DFT results

[HSE06 on r²SCAN+rVV10 geometries] rs-Zn₀.₆₇Mg₀.₃₃O with 8.33% In and 4.17% charge-compensating vacancies on the cation sites, relaxed lattice parameters and positions (zero stress), one Zn₂₆Mg₁₆In₄O₄₈ SQS, no configurational averaging (remark: not checked against measurements): highest filled level relative to the wurtzite phase's (aligned at the anions) = 0.21 eV, lowest empty level relative to the wurtzite phase's (aligned at the anions) = 0.61 eV
[r²SCAN+rVV10//rev-vdW-DF2] reaction Ru(CH2CHCH2)2(cod)* → Ru(CH2CHCH2)(CH2CHCH)(cod)* + H* on Ru(0001) precovered with 7.5 NH per nm², 1.59 nm² cell, cod: 1,5-cyclooctadiene (remark: the same calculation in rev-vdW-DF2 missed its lab check on clean surfaces' barriers; the layer has a lower arrangement that the search missed; it binds differently on the clean surface): energy of the transition state less that on the clean surface, both relative to the gas = 0.62 eV
[rev-vdW-DF2] the reaction WO2Cl* → WO2* + Cl* on Si-terminated tetragonal WSi2(112) precovered with 12.9 O per nm², 1.24 nm² cell (remark: this method missed its lab check on clean surfaces' barriers; the saddle has no imaginary mode on a rigid slab; the surface itself rearranges; the layer rearranges into a higher form than its reference, and a lower one may exist; may include a further rebuilding of the surface): energy of the transition state less that on the clean surface, both relative to the gas = 1.51 eV
[harmonic transition-state theory on RPBE//rev-vdW-DF2] the reaction TaBr5* → TaBr4* + Br* on Si-terminated TaSi2(10-12) precovered with 6.5 CH3 per nm², 1.53 nm² cell (remark: the saddle has no imaginary mode on a rigid slab; the surface itself rearranges; the layer rearranges into a higher form than its reference, and a lower one may exist; getting through the layer probably has a higher barrier; may be too fast, as any rise to the separated fragments isn't counted): log10 of the reaction probability per collision from the gas (300 °C, if the layer doesn't block it) = -33.1
[DFT-r2SCAN] ordered Mg₀.₂₅Zn₀.₇₅Se [No. 215], Mo interstitial (Moᵢ), ordered phase of the alloy: Bader charge of the Mo atom (defect charge +3) = 1.15 e, Bader charge of the Mo atom (defect charge +2) = 0.85 e, Bader charge of the Mo atom (defect charge +1) = 0.59 e
[r²SCAN+rVV10] Cd adatom on a free-standing 1T-PtS₂ monolayer with a nearest-neighbour S divacancy across the layer, one vacancy in the top and one in the bottom face, at the preferred binding site: distance from the sheet's mid-plane = 1.73 Å, Bader charge of Cd = 0.77 e, Hirshfeld moment of Cd = 0.00 μB, net spin moment = 0.0 μB, shortest Cd-Pt distance = 2.62 Å, shortest Cd-S distance = 2.62 Å
[r²SCAN ΔSCF on r²SCAN+rVV10 geometries] bare TiN(100), Cl atom (bonded to W, and to Ti of the surface; Cl-W 2.56 Å, Cl-surface Ti 2.45 Å) of intact adsorbed WOCl4, coverage 0.86 per nm² (remark: its lab check passed, but had no case like this): core-level Cl 2p3/2 binding energy (from the Fermi level, calibrated to one measured line) = 198.81 eV
[RPBE ΔSCF on r²SCAN+rVV10 geometries] clean NiSi(010) (Pnma setting, b the shortest axis), surface Ni atom (bonded to 5 Si, and to Cl of the adsorbate; 0.2 Å above the adsorbate-free surface's top heavy atom) beside reacted WCl5 (split into Cl4W (on Ni and Si) and Cl (on Si)), adsorbed at a surface density of 0.89 × 10¹⁴ per cm² (remark: its lab check passed, but had no case like this; the thin slab distorts; the surface is metastable, as it has a lower form; other products may be lower): core-level Ni 2p3/2 binding-energy shift (relative to the substrate's own line) = -1.14 eV
[DFT-r2SCAN] an extra Br atom in amorphous TaN, in one cell, at the highest saddle of the easiest endless path, with nearby atoms Ta 2.44, Ta 2.52, Ta 2.57, N 2.63, N 2.63, N 2.67, N 2.73, N 2.74, Ta 2.93, Ta 3.04 Å away (remark: a learned potential made the glass; no mode is imaginary here, as the unstable one also moves the host): vibrational frequency of Br in the fixed host (lowest of three modes) = 140 cm⁻¹, vibrational frequency of Br in the fixed host (middle of three modes) = 240 cm⁻¹, vibrational frequency of Br in the fixed host (highest of three modes) = 303 cm⁻¹
[DFT-r2SCAN] boron phosphide (BP) [No. 216], (111) slab, 18.3 Å slab, cut between atomic planes 1.96 Å apart, with B outermost on one side and P on the other, reconstructed in a cell of 3.21 × 5.55 Å, on the side cut with B outermost, for the B atom 0.99 Å below the outermost atom (remark: may depend on the slab's thickness): Bader charge = 0.64 e, shortest B-B distance = 1.826 Å
[DD-PBE0 on HSE06 geometries] monoclinic zirconia, Si-Ti pair (Si_{Zr}–Ti_{Zr}), charge -1, spin 1/2, about C1 symmetry, nucleus: Zr with 7 O at 2.06 to 2.29 Å, 3.34 Å from the atom with the most spin (remark: hardly checked against measurements for such a metal; the isotropic part is numerically unsure by about 3 MHz; the isotropic part lacks core polarization): isotropic ⁹¹Zr hyperfine coupling a = -5.82 MHz
[HSE06//r²SCAN+rVV10] surface obtained from bare rutile GeO₂(110) by removing 3.7 O per nm² and incorporating 2 F for every O lost, 1.07 nm^2 surface supercell (remark: sensitive to the slab's thickness): highest occupied level of the slab's upper half (relative to vacuum) = -10.12 eV, lowest unoccupied level of the slab's upper half (relative to vacuum) = -5.90 eV